Calculated properties

TASK predicts that N on O's site with added F near the interface of amorphous SiO2 on amorphous InGaZnO4 (1.3 Å into the amorphous InGaZnO4 from interface 1) (remark: one site in one model; the glass itself may hold the carrier; includes a wider rearrangement of the stack; an unsure charge correction; its depth differs with its charge; the same calculation in HSE06 missed its lab check) has a (+4/+2) charge transition level above the VBM of amorphous InGaZnO$_{4}$ of 0.99 eV, a (+2/-1) charge transition level above the VBM of amorphous InGaZnO$_{4}$ of 1.55 eV and a (+2/-2) charge transition level above the VBM of amorphous InGaZnO$_{4}$ of 1.56 eV.